Within DFT (r2SCAN), NiCd (Fd-3m) is found to have a compression modulus of 106 GPa.